Simulation summary

Within r²SCAN+rVV10, a single H atom on suspended graphene containing a double vacancy (at the transition state for passing through) (remark: the spin state depends on the k-mesh) is found to have a net spin moment of 1 μB.
Within r²SCAN, the 16 O atoms (those within 4 Å of the defect) at an O vacancy with one H 2.4 Å away (charge -1; as H on metal; the missing O was bonded to 1 In, 1 Ga and 2 Zn; the metals nearest to the vacant site are In at 1.7 Å, In at 1.9 Å, Ga at 2.5 Å, In at 2.5 Å and In at 3.4 Å) in amorphous multicomponent oxide with In, Ga and Zn cations in a mole ratio of 3:2:1 (remark: not checked against measurements; a learned potential made the glass; it may ionize in a larger cell; metals trap two of the electrons, and in HSE06 such forms are almost never as stable as charge +1; without the cell's charged background, about 0.2 eV higher per unit of positive charge) is found to have a mean initial-state O 1s binding-energy shift (relative to the same atoms without the defect) of -0.09 eV.
an unsupported 8-cation-layer (011) slab cleaved from ferroelectric o-HfO2 (Pca21) (polar axis c, at -3% biaxial strain, with 1 × (OH⁻ added on the positive face and H⁺ added on the negative face) per 35 Å² cell) was studied in r²SCAN on r²SCAN+rVV10 geometries (remark: not checked against measurements; the bare film is only metastable; it may have no barrier to the lower form; only metastable), where its energy change from the bare film (per pair of charges put on the faces, taking up H2O, negative if favorable) equals -4.463 eV.
An O atom (bonded to 3 In; to 3 In and 1 Ga without the defect; 3.75 Å from the defect) at interstitial H (charge +1; as a hydroxyl; nearest metals Zn at 2.5 Å, In at 2.6 Å, In at 2.7 Å, Zn at 2.9 Å and In at 3.1 Å) in amorphous multicomponent oxide with In, Ga and Zn cations in a mole ratio of 2:1:2 was studied in r²SCAN (remark: not checked against measurements; a learned potential made the glass; without the cell's charged background, about 0.2 eV higher per unit of positive charge; with the core hole its sign may differ), where its initial-state O 1s binding-energy shift (relative to its element's mean in the defect-free film) equals -0.17 eV and its initial-state O 1s binding-energy shift (relative to the same atom without the defect) equals -0.23 eV.
Within HSE06-D3(BJ)//r²SCAN+rVV10, the reaction O-H* + (O)2Zr(NEtMe)2* → (O)3Zr(NEtMe)* + HNEtMe (later ligand exchange; following O-H* + Zr(NEtMe)4 → O-Zr(NEtMe)3* + HNEtMe and then O-H* + O-Zr(NEtMe)3* → (O)2Zr(NEtMe)2* + HNEtMe; the grafted Zr is bonded to two O of the surface) on amorphous SiO2 with a surface OH density of 4.1 nm⁻² (1.45 nm² cell) (remark: one patch of a glass that a learned potential made) is found to have a calculated gap of the thin slab with its surface states (before the step) of 4.81 eV, a highest occupied level of the slab (before the step, relative to vacuum) of -6.22 eV and a lowest unoccupied level of the slab (before the step, relative to vacuum) of -1.41 eV.
the elementary step SiH2Cl2* → SiHCl2* + H* on NbSi2(10-12) (Si termination) with CH3O pre-adsorbed at 7.8 per nm² (1.53 nm² cell) was studied in harmonic transition-state theory on rev-vdW-DF2 (remark: this method missed its lab check on clean surfaces' barriers; the surface itself rearranges; the saddle has no imaginary mode on a rigid slab; the layer rearranges into a higher form than its reference, and a lower one may exist), where its log10 of the backward rate constant in s⁻¹ (300 °C, per site at unit coverages) equals 6.9.
Within RPBE, V at the coincidence interface of Cu(111) with bcc Ta(110) (one solute atom per 0.78 nm², matched at 14:10 surface cells, rotated by 10.2°, Ta strained by 3.1% and -2.7%) (remark: the same calculation in r2SCAN missed its lab check; an idealized interface, with no sites tried inside the Ta; the conductor would break within itself first) is found to have a Rice-Wang change in the work of separation per solute atom (negative if embrittling) (solute on the Ta fracture surface) of 0.53 eV.
Within HSE06 (partly with r²SCAN force constants) + T-matrix and Boltzmann transport, Fe on B's site in BN (F-43m) (charge -2, 3 unpaired electrons, no free-carrier scattering, 1e20 defects/cm³) (remark: the same calculation in r2SCAN missed its lab check on dopants that give free carriers; leaves out scattering by the defect's spin or reorientation; from a small supercell, whose images affect the defect strongly) is found to have a mean phonon-defect scattering rate from the mass change alone (3 THz) of 0.33 ns⁻¹, a mean phonon-defect scattering rate from the mass change alone (4 THz) of 1.2 ns⁻¹, a mean phonon-defect scattering rate from the mass change alone (6 THz) of 11 ns⁻¹, a mean phonon-defect scattering rate from the mass change alone (8 THz) of 100 ns⁻¹, a mean phonon-defect scattering rate from the mass change alone (12 THz) of 170 ns⁻¹ and a mean phonon-defect scattering rate from the mass change alone (16 THz) of 71 ns⁻¹.
Within transition-state theory on rev-vdW-DF2 with r²SCAN+rVV10's prefactor, Fe on 1L 1T-SnS2 (one adsorbed atom) (remark: the same calculation in r2SCAN+rVV10 missed its lab check on barriers) is found to have a rate per path of hopping in the easiest direction (25 °C) of 0.00035 s⁻¹, a rate per path of hopping in the easiest direction (100 °C) of 0.65 s⁻¹, a rate per path of hopping in the easiest direction (250 °C) of 3500 s⁻¹ and a rate per path of hopping in the easiest direction (400 °C) of 400000 s⁻¹.
Within r²SCAN ΔSCF on r²SCAN+rVV10 geometries, a C atom (in a molecule with no bond to the surface; bonded to O and Ru; one of 3 alike) of intact adsorbed tricarbonyl(1,3-cyclohexadiene)ruthenium on hydroxylated α-Al2O3(0001), with 15.3 bridging OH per nm² (coverage 0.73 per nm²) (remark: its lab check passed, but had no case like this; less sure, as electrons probably drifted into a level that the hole pulls down) is found to have a core-level C 1s binding energy (from the vacuum level of the adsorbate-free surface, calibrated to one measured line) of 292.14 eV.
The reaction Si-O + CH3OH → Si-OCH3 + H-O of one molecule with one Si-O bond in amorphous SiO2 with one OH group to six Si (modelled as Si36O75H6) (mean over 3 typical bonds) was studied in r²SCAN on r²SCAN+rVV10 geometries (remark: the same calculation in r2SCAN+rVV10 missed its lab check on reaction energies; the glass is a bond-switching model; at some sites it includes a lasting rearrangement of the glass), where its reaction energy (from the free gas and the empty glass, negative if favourable) equals 1.03 eV.
Within RPBE//rev-vdW-DF2, the reaction H2* → 2 H* on Mo(110) precovered with 6.2 I per nm² (1.12 nm² cell) (remark: not checked against measurements) is found to have a reaction energy (each species adsorbed separately) of -0.99 eV.
Within PBE0-D3(BJ) on r²SCAN+rVV10 geometries, the reaction C-C + HBr → C-Br + H-C of one molecule with one C-C bond in amorphous carbon hydrogenated to 36 at.% H (model composition C96H54) (at one 1.57 Å bond picked as typical, with the attacked C bonded to 1 H and 3 C, and the leaving C to 4 C at angles of 98°, 104° and 121° to the bond) (remark: not checked against measurements; the glass is a bond-switching model) is found to have an energy of the molecule beside the bond before it reacts (relative to the free gas and the empty glass) of 1.28 eV.
Within r²SCAN+rVV10, wurtzite GaN with 25% Cr on the cation sublattice (stress-free, one quasi-random Ga36Cr12N48 cell) (remark: an electronic state is unsure) is found to have a volume per cation site of 22.75 Å³, a c/a ratio of 1.616, a mean internal parameter u of 0.3785 and a net spin moment of the cell (from a start with parallel spins) of 36 μB.
the reaction Ru(hfac)2(CO)2* → Ru(hfac)2(CO)* + CO* on Ru(0001) precovered with 0.6 hfac per nm² (1.59 nm² cell, hfac: hexafluoroacetylacetonate) was studied in r²SCAN+rVV10//rev-vdW-DF2 (remark: the same calculation in rev-vdW-DF2 missed its lab check on clean surfaces' barriers; an adsorbed state may be short-lived), where its activation barrier from the adsorbed reactant equals 0.43 eV.
PH on Co/Si-terminated CoSi2(110) was studied in rev-vdW-DF2, where its shortest bond from adsorbate P to surface Co equals 2.34 Å, its shortest bond from adsorbate P to surface Si equals 2.39 Å and its P-H bond length within the adsorbate equals 1.44 Å.
An O atom (bonded to 1 In and 3 Zn; 3.56 Å from the defect) at an O vacancy (charge +2; the missing O was bonded to 4 Zn; nearest metals Zn at 2.2 Å, Zn at 2.4 Å, Zn at 2.5 Å, Zn at 2.8 Å and Zn at 3.5 Å) in amorphous oxide of In and Zn in the atomic ratio 1:3 was studied in r²SCAN (remark: such values missed their lab check; a learned potential made the glass), where its quadrupole coupling C_Q of ¹⁷O equals -1.45 MHz and its field-gradient asymmetry η equals 0.87.
Ti on Hf's site in HfSiO4 (I41/amd) (charge -2, spin 1, about Cs symmetry, nucleus: Ti with 8 O at 2.12 to 2.71 Å, part of the defect and with the most spin) was studied in HSE (remark: transition-metal guests' couplings missed their lab check; much of the isotropic part may be the PAW potential's error; the orbital term is left out, and may be large), where its isotropic ⁴⁷Ti hyperfine coupling a equals 44.6 MHz.
Within ωB97X-D3(BJ), gaseous SbCl3(thf)⁻ (doublet, in loosely held pieces, anion of: trichloro(tetrahydrofuran)antimony) is found to have a shortest Sb-Cl distance of 2.368 Å and a Sb-O distance of 4.714 Å.
Within r²SCAN+rVV10, a surface Cl atom (bonded to Si, and to C of the adsorbate; 0.1 Å above the adsorbate-free surface's top heavy atom) beside intact adsorbed CH2 on chlorine-passivated Si(100)-2×1 surface with a single Cl on every dimer atom (coverage 0.85 per nm²) (remark: at best metastable, as a reacted form is lower) is found to have a bond length Cl-Si of 2.33 Å and a bond length Cl-C (to the adsorbate) of 1.85 Å.
Within r²SCAN, tetragonal (P42/nmc) HfO2 co-doped with 6.25 at.% Sc and 6.25 at.% V (cation basis) (stress-free, one quasi-random Hf28Sc2V2O64 cell) (remark: the same calculation in r2SCAN+rVV10 missed its lab check; the tetragonal cell is distorted, and is tetragonal only on average; the cell is held, and may deform if free) is found to have a mean static permittivity (at fixed strain) of 62.9, a lowest principal static permittivity (at fixed strain) of 21.5, a middle principal static permittivity (at fixed strain) of 44.0 and a highest principal static permittivity (at fixed strain) of 123.2.
Within HSE, a defect pair of C on the N site and a Si antisite on the N site in beta-Si3N4 (charge -1, spin 1/2, on the N site with 3 Si at a mean 1.73 Å and the N site with 3 Si at a mean 1.73 Å, about C1 symmetry, nucleus: Si with 3 N at 1.73 to 1.74 Å and 1 Si at 2.19 Å, 3.55 Å from the atom with the most spin) (remark: this charge is never the stable one; the isotropic part lacks core polarization) is found to have a principal ²⁹Si hyperfine value (smallest in size) of -63.3 MHz, a principal ²⁹Si hyperfine value (middle in size) of -64.5 MHz and a principal ²⁹Si hyperfine value (largest in size) of -73.2 MHz.
the aqueous conversion of [Zr(C2H4NO2)(C2H5NO2)(OH)(H2O)3]²⁺ (pentagonal bipyramidal, singlet, ligand bound by 1 amine N and 2 carboxyl O, protonated at amine N) to [Zr(C2H5NO2)2(OH)2(H2O)3]²⁺ (pentagonal bipyramidal, singlet, ligand bound by 2 carboxyl O, protonated at amine N ×2) (balanced by liquid water; ligand, in any protonation state: glycinate) was studied in LC-ωPBE-D3(BJ)/SMD//B3LYP-D4 with no outer waters (remark: not checked against measurements), where its standard Gibbs energy change at 25 °C equals 33.8 kJ/mol.
thermal ALD TiSi2 on an Si-terminated C49-TiSi2 (021) substrate (a < c < b axis convention), with a Ti(CH3)Cl3 dose followed in turn by SiHCl3 and H2 doses (doses: 10 Pa for 2 s then 100 Pa for 10 s then 100 Pa for 10 s, with 5 s purges) was studied in a mean-field microkinetic model on r²SCAN+rVV10//rev-vdW-DF2 (worse than guessing on published processes) (remark: this model missed its lab check; the model has no sink for the precursor's carbon, so any that stays limits growth; some by-products' volatility is assumed; saturation is unsure, as dense layers rebuild the surface; no growth of TiSi2, with solid C favoured; that may be false, as this functional puts deposition too far uphill), where its net Si growth per cycle (200 °C) equals 0.00 atoms/nm² and its net Ti growth per cycle (200 °C) equals 0.00 atoms/nm².
An In atom (neighbours O at 2.13, 2.15, 2.16, 2.18, 2.25 and 2.26 Å; nearest metal In at 3.20 Å; 2.8 Å from the defect) at interstitial H (charge +1; as a hydroxyl; nearest metals In at 2.6 Å, In at 2.7 Å, In at 2.8 Å, In at 2.9 Å and In at 3.0 Å) in amorphous oxide of In and Zn in the atomic ratio 5:1 was studied in r²SCAN ΔSCF (remark: not checked against measurements; a learned potential made the glass; without the cell's charged background, about 0.2 eV higher per unit of positive charge), where its core-level In 3d binding-energy shift (relative to its element's mean in the defect-free film) equals 0.03 eV.
Within r²SCAN, a defect pair of F on the O site and Y on the Zr site in HfZrO4 (No. 7) (an ordered alloy, in its lowest form at each charge) (remark: not checked against measurements) is found to have a relaxation volume (charge 0) of 6.1 Å³, a slope of the formation energy with tensile biaxial strain in the (001) plane (charge 0) of -99 meV/% and a slope of the formation energy with tensile strain under uniaxial stress along [100] (charge 0) of -29 meV/%.
An ordered monolayer of the phosphonic acid C8H19O3P (R-PO(OH)2 → RPO3* + H2, R = octyl) on pristine (111) facet of Ir was studied in r²SCAN+rVV10 on rev-vdW-DF2 geometries (remark: this kind of calculation missed its lab check), where its packing density with the lowest energy per molecule (out of 3.93, 4.49 and 5.24) equals 4.49 molecules/nm².
Within RPBE//rev-vdW-DF2, the reaction Co(CO)4* → Co(CO)3* + CO* on Co/Si-terminated CoSi(100) precovered with 20.5 Co per nm² (1.17 nm² cell) (remark: an adsorbed state may be short-lived; it may split as it lands) is found to have an activation barrier from the adsorbed reactant of 0.02 eV.
An O atom (neighbours Ga at 1.83 Å (which has 3 O), Ga at 1.91 Å (5 O), Zn at 1.98 Å (4 O); 2.83 Å from the defect) at an O vacancy (charge +1; the missing O was bonded to 3 Ga and 1 Zn; nearest metals Ga at 1.7 Å, Ga at 1.9 Å, Ga at 2.3 Å, Zn at 2.4 Å and Ga at 3.1 Å) in amorphous oxide of Ga and Zn in the atomic ratio 1:2 was studied in LAK on r²SCAN geometries (remark: a learned potential made the glass; this form is never the stable one in HSE06), where its net s spin on the atom (in its PAW sphere) equals 0.005 electrons and its net p spin on the atom (in its PAW sphere) equals 0.051 electrons.
interstitial H near the interface of amorphous ZrO2 on amorphous Al2O3 (5.8 Å into the amorphous ZrO2 from interface 2, bonded to 1 O at charge +1, bonded to 2 Zr at charge -1) was studied in TASK (remark: one site in one model; a metastable level in HSE06; the H stays a proton, with its electrons on the stack's own atoms; the same calculation in HSE06 missed its lab check), where its transition level above valence band of amorphous ZrO2 (0/-1) equals 2.07 eV.
Within PW6B95-D3(BJ)//ωB97X-D3(BJ), the gas-phase oxidative addition Ir(EtCp)(CO) + SiH2Cl2 → Ir(SiH2Cl)(EtCp)Cl(CO) (remark: the same calculation in ωB97M-V missed its lab check on activation energies; a lower saddle may exist; strong spin-orbit coupling is left out) is found to have an activation enthalpy at 298 K (from separated reactants, triplet path) of 3.9 kJ/mol.
An N atom (in C2H6N; bonded to 2 C, and to Ga of the surface) of the adsorbed product of the step Ti(NMe2)4 → Ti(NMe2)3* + NMe2* on clean GaAs(110) slab (coverage 0.74 per nm²) was studied in r²SCAN+rVV10 (remark: the product may have lower forms), where its bond length N-C equals 1.44 Å, its bond length N-Ga (to the surface) equals 1.86 Å and its height above the adsorbate-free surface's top heavy atom equals 1.6 Å.